## Hf2InN (space group R3m, rhombohedral)
MACE-MPA-0 (machine-learned potential) results
formation energy: -1.0 eV/atom

## AgCNSe (space group Pnnm, orthorhombic)
r²SCAN results
formation energy: 0.3 eV/atom

## Hf4RhZn (space group P4/mmm, tetragonal)
r²SCAN results
formation energy: -0.4 eV/atom

## Ru2IrZn6Pd3 (space group Cmmm, orthorhombic)
r²SCAN results
formation energy: -0.3 eV/atom

## Ga2Te3 (space group I41md, tetragonal)
WC results
formation energy: -0.2 eV/atom
measured: Ga2Te3 (F-43m): formation enthalpy -193 kJ/mol (298 K, calorimetry)

## WCo (space group Pmma, orthorhombic)
BLYP results
remark: doubtful: it includes the strain energy of another functional's geometry
formation energy: 0.1 eV/atom

## MgPtH4 (space group Immm, orthorhombic)
HSE06 results
remark: doubtful: it includes the strain energy of another functional's geometry
formation energy: -0.3 eV/atom

## YFe2Ga2C (space group P4/mmm, tetragonal)
r²SCAN results
formation energy: -0.2 eV/atom